Computed values

HfPd2In, (110) film, about 10 Å thick, with Sn for the outermost In
functional: DFT (PBEsol)
density of states within about 0.2 eV of the Fermi level: 0.499 states/eV per atom

AlRuTi4N2 (P-6m2)
functional: r²SCAN+SOC
density of states within about 0.2 eV of the Fermi level: 0.557 states/eV per atom

dititanium carbide (Ti2C) (Pnma), (100) surface, 14.9 Å thick
functional: r2SCAN meta-GGA
density of states within about 0.2 eV of the Fermi level: 0.748 states/eV per atom

GaAgMgBa (R3m)
functional: r2SCAN meta-GGA
density of states within about 0.2 eV of the Fermi level: 0.590 states/eV per atom
mean Fermi velocity: 3.612 10⁵ m/s

RuIrO4 (I41md), (110) surface, 8.9 Å film
functional: r²SCAN+rVV10
density of states within about 0.2 eV of the Fermi level: 0.722 states/eV per atom

InAg2Mg2, thin film exposing the (100) face, ≈8-Å-thick layer, indices in the ordered crystal's lattice basis
functional: SCAN+rVV10
density of states within about 0.2 eV of the Fermi level: 0.369 states/eV per atom

AlGa2Pd4Ca (R-3m)
functional: r2SCAN meta-GGA
density of states within about 0.2 eV of the Fermi level: 0.374 states/eV per atom

CuPtBa2 (R3m)
functional: vdW-DF3-opt2
density of states within about 0.2 eV of the Fermi level: 0.890 states/eV per atom

Ni4Pt5 (C2/m), (001) surface, 22.7 Å thick
functional: DFT (PBEsol)
density of states within about 0.2 eV of the Fermi level: 1.620 states/eV per atom
spin polarisation near the Fermi level: -41.45 %
largest spin moment on one atom: 0.724 μB

TiW8 (I4/mmm), (110) surface, 20.1 Å film
functional: vdW-DF2
density of states within about 0.2 eV of the Fermi level: 0.540 states/eV per atom

SnGe4C (I-4m2), (100) surface, 5.7 Å film with H-terminated surfaces
functional: DFT-LDA
density of states within about 0.2 eV of the Fermi level: 0.053 states/eV per atom

YTe2 (P4/nmm), (100) surface, 6.6 Å film
functional: HSE06 hybrid DFT
density of states within about 0.2 eV of the Fermi level: 0.607 states/eV per atom

PdTi, thin film exposing the (100) face, thickness ~11 Å, Au replacing the outermost Pd atoms
functional: DFT-LDA
density of states within about 0.2 eV of the Fermi level: 1.415 states/eV per atom

Fe3S (I-4), (100) surface, 8.9 Å thick
functional: GAM
density of states within about 0.2 eV of the Fermi level: 0.854 states/eV per atom
spin polarisation near the Fermi level: -50.09 %
largest spin moment on one atom: 2.834 μB

MgPtPd4 (Cmmm), (100) surface, 7.8 Å film
functional: HISS
density of states within about 0.2 eV of the Fermi level: 0.566 states/eV per atom

La2NiGa6 (Fm-3m)
functional: BEEF-vdW
density of states within about 0.2 eV of the Fermi level: 0.343 states/eV per atom

Al3Pt2 (P-3m1), (11-20) surface, 8.4 Å thick
functional: HSE06 hybrid DFT
density of states within about 0.2 eV of the Fermi level: 0.201 states/eV per atom

Ga5IrZr3 (P-62m)
functional: DFT (PBEsol)
density of states within about 0.2 eV of the Fermi level: 0.391 states/eV per atom
shear modulus (Hill average): 75.92 GPa
Young's modulus (Hill average): 193.0 GPa
elastic constant C11: 214.8 GPa
elastic constant C12: 91.49 GPa
elastic constant C13: 106.7 GPa

PtCaSiGe2 (I4mm)
functional: r²SCAN+SOC
density of states within about 0.2 eV of the Fermi level: 0.294 states/eV per atom

V5TaC4, thin film exposing the (100) face, thickness ≈ 12 Å, indices referred to the ordered cell, Nb substituted for the outermost V
functional: HSE06 hybrid DFT
density of states within about 0.2 eV of the Fermi level: 0.350 states/eV per atom

Ru3MoV2 (P4/mmm), (110) surface, 8.2 Å thick
functional: DFT-LDA
density of states within about 0.2 eV of the Fermi level: 1.072 states/eV per atom

AlMnTe4 (P2/m)
functional: rev-vdW-DF2
density of states within about 0.2 eV of the Fermi level: 0.498 states/eV per atom
spin polarisation near the Fermi level: 11.21 %
largest spin moment on one atom: 2.901 μB

FeMn5, thin film exposing the (010) face, with a thickness of about 11 Å
functional: DFT (PBEsol)
remark: doubtful
density of states within about 0.2 eV of the Fermi level: 1.528 states/eV per atom
spin polarisation near the Fermi level: 2.28 %
largest spin moment on one atom: 1.884 μB

BaSr2Ca3 (P4/mmm), (110) surface, 9.7 Å film
functional: DFT (PBEsol)
density of states within about 0.2 eV of the Fermi level: 1.477 states/eV per atom

CuPd2Ta (P4/mmm), (110) surface, 6.0 Å thick
functional: r2SCAN meta-GGA
remark: doubtful
density of states within about 0.2 eV of the Fermi level: 0.495 states/eV per atom

Sn2VS4Se2 (C2/m)
functional: DFT-LDA
density of states within about 0.2 eV of the Fermi level: 0.531 states/eV per atom
spin polarisation near the Fermi level: 73.81 %
largest spin moment on one atom: 0.998 μB

OsO2Cl2 (I4/mmm), atomically thin sheet, number of layers: 3
functional: HSE06+D3(BJ)
remark: doubtful: the run may have ended in a false, metastable or unconverged electronic or spin state
density of states within about 0.2 eV of the Fermi level: 0.415 states/eV per atom
spin polarisation near the Fermi level: -30.41 %

Cu4Ni3Hf2 (C2/m), (001) surface, 18.1 Å thick
functional: SG4
density of states within about 0.2 eV of the Fermi level: 0.520 states/eV per atom

D019 WIr3 (P63/mmc), (10-11) surface, 9.7 Å film
functional: DFT-LDA
remark: doubtful
density of states within about 0.2 eV of the Fermi level: 0.829 states/eV per atom

Al3NiSc3Si2, thin film exposing the (10-10) face, thickness ≈ 11 Å, indices referred to the ordered cell, Y substituted for the outermost Sc
functional: mBEEF
density of states within about 0.2 eV of the Fermi level: 0.263 states/eV per atom

BiSc3Te2, thin film exposing the (001) face, thickness ≈ 12 Å, indices referred to the ordered cell, Se substituted for the outermost Te
functional: DFT (PBEsol)
density of states within about 0.2 eV of the Fermi level: 0.842 states/eV per atom

Ta3Hf2 (C2/m), (001) surface, 11.6 Å thick
functional: DFT (PBEsol)
density of states within about 0.2 eV of the Fermi level: 1.337 states/eV per atom